Calculations on Pd6Zn5 [Immm] with r2SCAN yield a resistivity × MFP, worst axis of 17.8 ×10⁻¹⁶ Ω m². Calculations on FeRhS₄ [P2₁/c, monoclinic] with r2SCAN yield a resistivity × MFP, worst axis of 24.0 ×10⁻¹⁶ Ω m² and a transport spin polarization of 76 %. Calculations on Cu₂Au₄Zn₃ [C2/m, monoclinic] with r2SCAN yield a resistivity × MFP, worst axis of 11.7 ×10⁻¹⁶ Ω m². With r2SCAN, we obtain for Sr₂ZnIn₂ [C2/m, monoclinic] a resistivity × MFP, worst axis of 33.6 ×10⁻¹⁶ Ω m². Calculations on La₂RuAg [P4/mmm, tetragonal] with r2SCAN yield a resistivity × MFP, worst axis of 20.2 ×10⁻¹⁶ Ω m². With r2SCAN, we obtain for Ag₃ScF₇ [Cm, monoclinic] a resistivity × MFP, worst axis of 310 ×10⁻¹⁶ Ω m² and a transport spin polarization of -100 %. With r2SCAN+rVV10, we obtain for Y8Sb3Te4 [C2/m] a resistivity × MFP, worst axis of 38.5 ×10⁻¹⁶ Ω m². With r2SCAN, we obtain for YMnIrSi₂ [I4̄m2, tetragonal] a resistivity × MFP, worst axis of 31.5 ×10⁻¹⁶ Ω m². With r2SCAN, we obtain for Ag₃InSn₂ [Cmcm, orthorhombic] a resistivity × MFP, worst axis of 15.2 ×10⁻¹⁶ Ω m². With r2SCAN, we obtain for Sr6RhCu [P-31c] a resistivity × MFP, worst axis of 58.8 ×10⁻¹⁶ Ω m². Calculations on TaV₂Sn [P4/mmm, tetragonal] with r2SCAN yield a resistivity × MFP, worst axis of 15.8 ×10⁻¹⁶ Ω m². Calculations on Ba₂Ta₅O₉ [P4/mmm, tetragonal] with r2SCAN yield a resistivity × MFP, worst axis of 279 ×10⁻¹⁶ Ω m². With r2SCAN, we obtain for TmRh₃B₂ [P6/mmm, hexagonal] a resistivity × MFP, worst axis of 30.0 ×10⁻¹⁶ Ω m². Calculations on Ti₂MnFe [P4/mmm, tetragonal] with r2SCAN yield a resistivity × MFP, worst axis of 10.7 ×10⁻¹⁶ Ω m² and a transport spin polarization of -28 %. With r2SCAN, we obtain for Nb₆MnRu₅ [Immm, orthorhombic] a resistivity × MFP, worst axis of 26.3 ×10⁻¹⁶ Ω m². Calculations on Mg₂Rh₅SnSi₂ [P4/mbm, tetragonal] with r2SCAN yield a resistivity × MFP, worst axis of 53.5 ×10⁻¹⁶ Ω m².